r2SCAN+rVV10 run on CsKI2F4 (C2/c) finished: cell volume per atom = 25.3 Å³/atom
hybrid DFT (HSE06) run on As₂KNaZn₂ (P3̄m1) finished: calculated minimum direct band gap = 1.21 eV
a learned potential, quasi-harmonic to first order, on a structure that the potential relaxed and DFT didn't run on BiDyRh (P6̄2m) finished: average linear thermal expansion coefficient at 300 K (machine-learning potential) = 12.6 ppm/°C, linear thermal expansivity α averaged over 300–1000 K with a machine-learned force field = 12.8 ppm/°C, average Grüneisen parameter at 300 K from a machine-learning potential = 2.12, thermal pressure coefficient at 300 K from a machine-learning potential = 3.95 MPa/K, axial thermal expansivity along a at T = 300 K using a machine-learned force field = 13.8 ppm/°C, linear thermal expansion coefficient along the b axis at 300 K from a machine-learned potential = 13.8 ppm/°C
r2SCAN+rVV10 run on SnP2O4F5 (P4/nnc) finished: magnetization M = 0.00 μ_B/atom
Boltzmann equation in PET-MAD, on a structure that the potential relaxed and DFT didn't run on C₂CsInO₆ (R3̄), temperature: 300 finished: mean LTC at 300 K (phonon Boltzmann equation, machine-learned force field) = 1.57 W/(m·K), largest eigenvalue of the κl tensor at 300 K (MLIP + BTE) = 1.84 W/(m·K), Boltzmann-transport lattice thermal conductivity κl along the poorest-conducting direction at 300 K from a machine-learned force field = 1.01 W/(m·K), MLIP-based Boltzmann-transport lattice thermal conductivity anisotropy (highest/lowest direction) at 300 K = 1.82, MLIP-BTE average κ_lat at 300 K with no isotope scattering = 1.58 W/(m·K), mean relative phonon linewidth at 300 K (BTE, machine-learning potential) = 3.9 %
r2SCAN+rVV10 run on ThBiPo (I4/mmm) finished: ΔHf = -0.88 eV/atom
r2SCAN+D4 with independent particles and HSE06's gap, where absorption reaches 1 per μm run on BiIO (C2/m), gap: HSE06, wavelength: 589, thickness: 500 (remark: by direct transitions alone, 0.31 eV above the indirect gap) finished: photon energy at which the absorption coefficient reaches 1 μm⁻¹ = 2.51 eV
r2SCAN, from the optical spectrum run on AlBe₃Cu₄ (Im3̄m) finished: free-carrier plasma energy = 8.80 eV
r2SCAN+rVV10 run on Cu₃SeTe₂ (Pmm2) finished: magnetization M = 0.00 μ_B/atom
DFT (r2SCAN) run on BaPdN (P42/mmc) finished: ΔHf = -0.54 eV/atom
optB86b-vdW run on Tl5SbO4 (P2/m) finished: magnetization M = 0.00 μ_B/atom
DFT (r2SCAN) run on CaGe₃Ir (I4mm) finished: cell volume per atom = 19.5 Å³/atom
DFT-PBEsol run on As₂TeY₃ (P3̄m1) finished: resistivity of a square wire of width 8 nm at 300 K = 40.8 μΩ·cm
DFT (r2SCAN) run on Na2PdAs2 (Cmcm) finished: ΔHf = -0.53 eV/atom
hybrid DFT (HSE06) run on Bi₂Se₃ (C2/m) finished: calculated minimum direct band gap = 0.97 eV [measured: Bi2Se3 (tetradymite, R-3m): band gap = 0.27 eV (298 K)]
DFT (r2SCAN) run on LuPd2 (I4/mmm) finished: calculated band-gap energy = 0.00 eV
r2SCAN+rVV10 run on CuKS₃Zr (Cmcm) finished: frequency of the lowest-lying optic mode at the zone centre = 66 1/cm, highest phonon frequency at Γ with the non-analytical term correction = 344 1/cm, mean infrared-active phonon frequency = 103 1/cm
r2SCAN, from the optical spectrum run on BaMg₂Pb₂ (I4/mmm) finished: free-carrier plasma energy = 2.70 eV
DFT (r2SCAN) run on TaSi2P2 (R3m) finished: ΔHf = -0.30 eV/atom
DFT (r2SCAN) run on CaCO3 (P6322) finished: static dielectric constant = 7.3 [measured: CaCO3 (calcite, R-3c): static permittivity = 8 (typical rounded value, at MHz to GHz)]
DFT (r2SCAN) run on HfMnN₂ (I4₁/amd) finished: shear modulus = 133 GPa, Young's modulus = 325 GPa
DFT-PBE run on CuOTeY (P4/nmm) finished: cell volume per atom = 18.9 Å³/atom
r2SCAN+rVV10 run on MgAl2Te4 (R-3m) (remark: or more) finished: largest principal effective mass of holes = 50 m0
DFT (r2SCAN) run on AuLa₄Pt₂ (Fdd2) finished: Fermi velocity vF = 1.57 10⁵ m/s
PBE, from the optical spectrum run on Hf2Nb3 (I4/mmm), wavelength: 633, thickness: 10 finished: free-carrier plasma energy = 5.95 eV
r2SCAN+rVV10 run on Be₂HgTe₄Zn (I4̄) finished: ΔHf = -0.39 eV/atom
DFT (r2SCAN) run on ordered In₀.₅Ga₁.₅O₃ (Cm) finished: electronic contribution to the dielectric constant = 3.85
DFT (r2SCAN) run on BH₄PaY₂ (R3m) finished: B0 = 93 GPa
DD-RSH-CAM with spin-orbit coupling run on Br₂Cd₂Se (R3̄m) finished: calculated band-gap energy = 2.65 eV
r2SCAN+rVV10 run on Mo₃O₉Rb (P6/mmm) finished: magnetization M = 0.00 μ_B/atom
DFT (r2SCAN) run on S₄Se₂Ti₃ (C2/m) finished: calculated density = 3.71 g/cm³, energy above the convex hull of competing phases = 4 meV atom⁻¹, cohesive energy = 4.87 eV/atom
r2SCAN with independent particles and HSE06's gap, at 589 nm run on O₅Se₂Zn (Pbcn) finished: double refraction at 589 nm (if that is longer than the direct-gap wavelength) = 0.087, refractive index n at 589 nm (below the direct band gap) = 2.03